First-principles data

crystal & symmetry & functional & result \\
\hline
Y$_2$InSi$_2$ & P4/mbm, tetragonal & r²SCAN & resistivity × MFP, worst axis 23.8 ×10⁻¹⁶ Ω m² \\
Co5Pt2 & C2/m & r²SCAN & avg. Bader charge (Co) 0.33 e; avg. Bader charge (Pt) -0.83 e \\